r²SCAN+D3(BJ) predicts that Ga2InPAs2 in I-4m2 (remark: doubtful: it includes the strain energy of another functional's geometry) has a formation energy of -0.41 eV/atom.

DFT-PBEsol predicts that rhombohedral ordered Ga0.5Al0.5P (11-20) in R3m, rhombohedral (slab thickness = 3.9 Å) has a conduction band minimum below the vacuum level of 3.83 eV.

DFT-r2SCAN predicts that In substituting for Cd in wurtzite CdS in P63mc (1 in 18) has a unit-cell parameter a of 4.176 Å, a cell parameter along the c axis of 6.812 Å, a mean dopant-site bond length (CN = 4) of 2.559 Å and a change in cell volume per atom of 0.978 %.

DFT-PBEsol gives As on the C site (site 2 of 6) in trigonal C2 Si1 Zr1 in P3m1, trigonal (1 out of 24) (remark: doubtful: the moment doesn't fit the electron count, so bands are partly filled on this k-mesh) a total spin magnetic moment of the cell of 0.501 μ_B and a largest single-site spin moment (m_max) of 0.018 μ_B.